DFT results

ZnSeTe (Te fraction 0.875)/ZnTe heterostructure, coherently strained to (110)-oriented ZnTe by HSE06 + spin-orbit coupling -> conduction-band edge of ZnTe above that of ZnSe0.125Te0.875 0.234 eV, valence-band edge of ZnSe0.125Te0.875 above that of ZnTe -0.039 eV, calculated E_g(ZnSe0.125Te0.875) 1.794 eV, calculated E_g(ZnTe) 1.989 eV
Zn0.9375Cd0.0625Se/Hg0.0625Mg0.9375S on ZnS0.5Se0.5(001) by HSE06 + spin-orbit coupling -> conduction-band edge of Hg0.0625Mg0.9375S above that of Zn0.9375Cd0.0625Se 0.111 eV, valence-band edge of Zn0.9375Cd0.0625Se above that of Hg0.0625Mg0.9375S 1.423 eV, calculated E_g(Zn0.9375Cd0.0625Se) 2.227 eV, calculated E_g(Hg0.0625Mg0.9375S) 3.761 eV
Sr0.5Pb0.5Zr0.75Ti0.25O3/LaLuO3 heterostructure, coherently strained to (001)-oriented Sr0.5Pb0.5Zr0.75Ti0.25O3 by a dielectric-dependent hybrid + spin-orbit coupling (remark: this method failed a lab check: barrier for electrons) -> conduction-band edge of LaLuO3 above that of Sr0.5Pb0.5Zr0.75Ti0.25O3 2.848 eV
AlGaP (Al fraction 0.8125)/GaP heterostructure, coherently strained to (001)-oriented GaP by HSE06 + spin-orbit coupling -> conduction-band edge of GaP above that of Al0.8125Ga0.1875P 0.488 eV, valence-band edge of Al0.8125Ga0.1875P above that of GaP -0.478 eV, calculated E_g(Al0.8125Ga0.1875P) 2.208 eV, calculated E_g(GaP) 2.218 eV
AlGaAs (Al fraction 0.5625)/AlAs heterostructure, coherently strained to (001)-oriented GaAs by HSE06 + spin-orbit coupling -> conduction-band edge of AlAs above that of Al0.5625Ga0.4375As -0.243 eV, valence-band edge of Al0.5625Ga0.4375As above that of AlAs 0.258 eV, calculated E_g(Al0.5625Ga0.4375As) 1.956 eV, calculated E_g(AlAs) 1.971 eV
β-Al1.5In0.25Ga0.25O3/β-(Al0.375Ga0.625)2O3 heterostructure, coherently strained to (−201)-oriented β-Al1.5In0.25Ga0.25O3 by a dielectric-dependent hybrid + spin-orbit coupling -> conduction-band edge of β-(Al0.375Ga0.625)2O3 above that of β-Al1.5In0.25Ga0.25O3 -0.412 eV, calculated E_g(β-Al1.5In0.25Ga0.25O3) 6.357 eV, calculated E_g(β-(Al0.375Ga0.625)2O3) 5.933 eV
InGaP (In fraction 0.5625)/InAlAs (In fraction 0.4375) heterostructure, coherently strained to (001)-oriented InP by HSE06 + spin-orbit coupling -> conduction-band edge of In0.4375Al0.5625As above that of In0.5625Ga0.4375P 0.137 eV, valence-band edge of In0.5625Ga0.4375P above that of In0.4375Al0.5625As 0.031 eV, calculated E_g(In0.5625Ga0.4375P) 1.360 eV, calculated E_g(In0.4375Al0.5625As) 1.528 eV
β-Al0.5Ga1.5O3/β-Al0.25In0.25Ga1.5O3 on β-AlIn0.25Ga0.75O3(001) by a dielectric-dependent hybrid + spin-orbit coupling -> conduction-band edge of β-Al0.25In0.25Ga1.5O3 above that of β-Al0.5Ga1.5O3 -0.368 eV, calculated E_g(β-Al0.5Ga1.5O3) 5.475 eV, calculated E_g(β-Al0.25In0.25Ga1.5O3) 5.080 eV
In0.125Al0.4375Ga0.4375As/AlAs heterostructure, coherently strained to (001)-oriented AlAs by HSE06 + spin-orbit coupling -> conduction-band edge of AlAs above that of In0.125Al0.4375Ga0.4375As -0.135 eV, valence-band edge of In0.125Al0.4375Ga0.4375As above that of AlAs 0.390 eV, calculated E_g(In0.125Al0.4375Ga0.4375As) 1.738 eV, calculated E_g(AlAs) 1.992 eV
InAlAs (In fraction 0.875)/InP heterostructure, coherently strained to (001)-oriented InAs0.0625P0.9375 by HSE06 + spin-orbit coupling -> conduction-band edge of InP above that of In0.875Al0.125As 0.292 eV, valence-band edge of In0.875Al0.125As above that of InP 0.472 eV, calculated E_g(In0.875Al0.125As) 0.598 eV, calculated E_g(InP) 1.362 eV
InGaAs (In fraction 0.8125)/AlSb heterostructure, coherently strained to (001)-oriented Al0.5Ga0.5Sb by HSE06 + spin-orbit coupling -> conduction-band edge of AlSb above that of In0.8125Ga0.1875As 1.406 eV, valence-band edge of In0.8125Ga0.1875As above that of AlSb -0.074 eV, calculated E_g(In0.8125Ga0.1875As) 0.169 eV, calculated E_g(AlSb) 1.500 eV
β-Ga2O3/β-AlGaO3 heterostructure, coherently strained to (010)-oriented β-Al0.25Ga1.75O3 by a dielectric-dependent hybrid + spin-orbit coupling -> conduction-band edge of β-AlGaO3 above that of β-Ga2O3 1.079 eV, calculated E_g(β-Ga2O3) 5.107 eV, calculated E_g(β-AlGaO3) 6.194 eV